Simulation summary

Compound  Space group  Functional  Heat of formation [eV/atom]
Ta$_4$RhIr$_3$  No. 47  DFT-r2SCAN  -0.62